Calculated properties

At the r2SCAN+rVV10 level, FS4Ti3 (C2/m) shows a total magnetic moment per atom of 0.1 μ_B/atom.
At the HSEsol level, Cl6Fr2InSc (Fm-3m) shows a total magnetic moment per atom of 0.0 μ_B/atom.